| Crystal | Space group | System | Theory | Remark | Result |
|---|---|---|---|---|---|
| ordered NbSe1.5Te0.5 | P-6m2, hexagonal | As_Te, 1 of 6 replaced | r2SCAN | doubtful: it includes the strain energy of another functional's geometry | substitution energy E_sub 0.52 eV |
| (10-11) Ca4Pt3 surface | R-3m, rhombohedral | t_film = 4.1 Å | HSE06 | doubtful: it includes the strain energy of another functional's geometry | surface energy σ 0.72 J/m² |
| TaW3 | P4/mmm, tetragonal | - | r2SCAN | - | electronic density of states near the Fermi level (within about 0.4 eV) 0.381 states/eV per atom |
| VSe2 | Cmcm | - | HSE12s | - | net magnetic moment μ 0.33 μB per atom |
| ordered In0.25Ga0.75Se0.75S0.25 | - | Zn_Ga (next to 1 In, 1 S and 2 Se) in a sheet, 1 of 12 replaced | LDA | doubtful | work function φ 5.69 eV |
| AgAu3Hg4Se2S2 | P1, triclinic | - | PBEsol | - | E_form -0.07 eV per atom |
| GaAl3As2Sb2 | P-4m2 | - | r2SCAN | - | cell parameter a 4.193 angstrom; unit-cell edge length c 11.78 angstrom |
| CaLaCuGa | F-43m | - | PET-MAD-S 1.6 (machine-learned potential) | - | isotropic aggregate VP 3.819 km s⁻¹; vt (polycrystal) 2.092 km s⁻¹; Debye temperature ΘD from the average sound velocity 239.6 K |